Computed values

formula  system  functional  remark  ΔE<sub>FS</sub> of a substitutional solute, bulk Al<sub>3</sub>Sc site to Al<sub>3</sub>Sc fracture surface (negative if bound) [eV]
Al-site W at the commensurate Al<sub>3</sub>Sc(111)/TaN(0001) heterointerface, with TaN in the WC structure type and Ta-terminated  0.87 nm² of interface per solute atom, surface cell ratio 1:4, relative rotation 0°, residual TaN strain -1.6% / -1.6%  r²SCAN  not checked against measurements; an idealized interface, with no sites tried inside the TaN; the host has moments that may be an artifact; the conductor would break within itself first  0.07
manganese substituted for scandium at the coincidence-site-lattice (CSL) interface of Al<sub>3</sub>Sc(111) and Ti(0001)  solute coverage 1 atom per 0.87 nm², 1:4 coincidence cell, 0° rotation, Ti strained -1.6% and -1.6%  r²SCAN  not checked against measurements; an idealized interface, with no sites tried inside the Ti; the conductor would break within itself first  -0.54